DFT results

We ran HSE06 hybrid DFT on the hexagonal SrGaSbO(10-10) surface (space group #186) (terminated by half a plane of Ga2O2 over SrSb, from the bulk band edges) and found that its CBM depth below vacuum is 2.2 eV.
We ran HSE06 hybrid DFT on the sulfur vacancy in kesterite Ag2ZnGeS4 (space group #82) and found that its transition level ε(+2/0) measured from the VBM is 0.66 eV and its transition level ε(+2/0) measured down from the CBM is 1.49 eV.
We ran r²SCAN with HSE06 band edges on interstitial Li in Li7NbO6 (space group R3) (remark: further charges may be stable; The perfect crystal gains by a distortion that a defect or a carrier set off in another calculation, so it is probably unstable at 0 K, and these numbers are for the undistorted form) and found that its number of unpaired electrons (q = +1) is 0.00 and its number of unpaired electrons (q = 0) is 1.
We ran r²SCAN with HSE06 band edges on a titanium self-interstitial in orthorhombic In2TiO5 (indium titanium oxide) (space group #62) (in the growth that favours it most) (remark: further charges may be stable) and found that its E_form at the VBM (q = +4) is -9.38 eV and its E_form at the VBM (q = +3) is -6.45 eV.
We ran r²SCAN+U on a (100) slab of triclinic AgFe2Mo3O12 (silver iron molybdenum oxide) (space group #2) (terminated by O over O and Ag) and found that its empty surface state depth below EC is 0.14 eV and its direction-averaged surface stress (tensile positive) is 0.2 N/m.
We ran r²SCAN with HSE06 band edges on an indium dopant on a cadmium site in tetragonal Cd2SnGeP4 (space group #82) (site 2a at 0 0 0, in the growth that favours it most) (remark: further charges may be stable) and found that its defect formation enthalpy with the Fermi energy at midgap is -0.01 eV.
When the (20-1) surface of La3Nb8O24 (space group C2/m) (ending in half a plane of La2O2 over 2 O) is calculated with r2SCAN meta-GGA, the Δz of surface La (positive away from the slab center) is -0.17 angstrom and the Δz of surface O (positive away from the slab center) is 0.33 angstrom.
We ran RPA+ on HSE06's orbitals on F migration by the vacancy mechanism in CaF2 (fluorite-type, charge +1) and found that its migration energy for a nearest-neighbour jump of 2.72 Å is 0.29 eV.
When an antimony dopant on a tellurium site in B1 PbTe is calculated with r²SCAN+rVV10 with HSE06 band edges, the transition level ε(0/-1) measured from the VBM is 0.00 eV and the transition level ε(0/-1) measured down from the CBM is 1.15 eV.
We ran r²SCAN with HSE06 band edges on a potassium dopant on a barium site in orthorhombic BaSiN2 (space group #64) (remark: further charges may be stable) and found that its number of unpaired electrons (q = 0) is 1 and its number of unpaired electrons (q = -1) is 0.00.
When the L10 FePd(100) surface (terminated by half a plane of Fe over Pd) is calculated with r2SCAN meta-GGA, the WF is 4.3 eV.
When the random-alloy phase of Sc0.5Ca0.5S (space group #225) is calculated with r2SCAN meta-GGA, the avg. NN spacing (Sc–S) is 2.67 angstrom and the avg. NN spacing (Ca–S) is 2.77 angstrom.
We ran HSE06 hybrid DFT on the fluorine-zinc pair (F_{i}–Zn_{In}) in cubic In2O3 (remark: Zn_In–F_i(+1) can rearrange into a lower defect; Zn_In–F_i can rearrange into a lower defect; the host may rearrange around Zn_In(+1); F_i(+1) can rearrange into a lower defect; F_i can rearrange into a lower defect) and found that its pairing energy for Fermi level at the host's own trapped hole's level (energy released on pairing) is 0.13 eV.
We ran r²SCAN+rVV10 on the (010) surface of C4H8Li2O8 (space group P-1) (ending in half a plane of H over half a plane of Li, O, half a plane of H and O, from the bulk band edges) and found that its CBM depth below vacuum is 0.6 eV.
When a (10-11) slab of rhombohedral MgNi4O8 (magnesium nickel oxide) (space group #166) (terminated by O over O and MgNi2, from the bulk band edges) is calculated with HSE06 hybrid DFT, the valence band maximum below the vacuum level is 7.2 eV.
We ran r2SCAN meta-GGA on the tetragonal intermetallic MoCr2MnAl2(101) surface (space group #99) (terminated by CrMn0.5 (out of CrMn) over 2 Al and, on the other side, terminated by 0.5 Mn (out of CrMn) over MoCr) and found that its surface energy averaged over both terminations is 2.22 J/m^2 and its tensile surface stress averaged over both faces and all in-plane directions is 1.5 N/m.